DFT results

According to r²SCAN+U, Na$_3$Tl$_2$NiO$_6$ in C2/m, #12 has a volume of 12.3 Å^3/atom.
At the r²SCAN level, Hf$_2$(PO$_4$)$_2$(SO$_4$) in Cc, #9 shows a volume of 15.2 Å^3/atom.
According to r²SCAN+U, Fe$_4$O$_4$(AsO$_4$)$_3$ in P$\bar{4}$3m, #215 has a volume of 20.5 Å^3/atom.
At the r²SCAN+rVV10 level, ThSiBr in P$\bar{3}$m1, #164 shows a volume of 26.6 Å^3/atom.